Simulation summary

NaRaScSi2O7 (P21/m, #11)
functional: r2SCAN
VB1–VB2 splitting: 0.00 eV

PoF4 (I41/amd)
functional: r2SCAN
VB1–VB2 splitting: 0.47 eV

ordered W0.5Mo0.5Te2 (P-6m2, #187)
functional: r2SCAN+rVV10
VB1–VB2 splitting: 0.10 eV

SrAg2SnSe2S2 (C2, #5)
functional: r2SCAN+rVV10
VB1–VB2 splitting: 1.90 eV

SrLaCuTeSe2 (Cmcm, #63)
functional: r2SCAN+rVV10
VB1–VB2 splitting: 0.06 eV

ordered ZnSe0.8S0.2 (R3m, #160)
functional: r2SCAN
VB1–VB2 splitting: 0.00 eV

Li6PbI8 (Fm-3m)
functional: r2SCAN+rVV10
VB1–VB2 splitting: 0.56 eV

Bi2ScAlO6 (P21/c, #14)
functional: r2SCAN
VB1–VB2 splitting: 0.00 eV

elpasolite Rb2KGaF6 (Fm-3m, #225)
functional: r2SCAN
VB1–VB2 splitting: 0.00 eV

CuAu-ordered InAlAs2 (P-4m2)
functional: r2SCAN+rVV10
VB1–VB2 splitting: 0.00 eV

BaY2PtO5 (P4/mbm, #127)
functional: r2SCAN
VB1–VB2 splitting: 0.00 eV

Sn2Se3 (Pnma, #62)
functional: r2SCAN+rVV10
VB1–VB2 splitting: 0.12 eV

KLiZnCl4 (P21/m, #11)
functional: r2SCAN+rVV10
VB1–VB2 splitting: 0.19 eV

K4PtP2S8 (P-1)
functional: r2SCAN+rVV10
VB1–VB2 splitting: 0.01 eV

YZnInTe3 (P21/m, #11)
functional: r2SCAN+rVV10
VB1–VB2 splitting: 0.18 eV

RaPtO3 (P63mc, #186)
functional: r2SCAN
VB1–VB2 splitting: 0.00 eV